{"compound": "Al2O3", "space_group": "No. 36", "system": "+2% biaxial strain in the (001) plane", "method": "rigid-ion Morse (force field)", "energy relative to the unstrained cell [meV/atom]": 4.594, "mean in-plane stress, positive in tension [GPa]": 3.185}
{"compound": "MgZnS2", "space_group": "No. 160", "system": "-3% biaxial strain in the (0001) plane", "method": "DFT-PBEsol", "energy relative to the unstrained cell [meV/atom]": 16.14, "mean in-plane stress, positive in tension [GPa]": -4.026}